First-principles data

[r²SCAN] orthorhombic NiSi in Pnma, Al_Si–O_Ni pair with O off-center, MnP-type, 96-site supercell, pair separation 4.46 Å, lattice-site separation 3.75 Å, no common host neighbors, O coordinated by 3 Si: shortest O-Si interatomic distance = 1.74 Å, O off-site displacement = 1.13 Å
[r²SCAN] TiSi2 in Cmcm, O migration by the interstitial mechanism, at the highest saddle for diffusion in three dimensions, O next to 2 Si and 2 Ti: shortest O-Si interatomic distance = 1.66 Å, shortest O-Ti interatomic distance = 2.00 Å, distance between the O atom and the closest Si site of the perfect lattice = 1.28 Å, jump length of O = 1.12 Å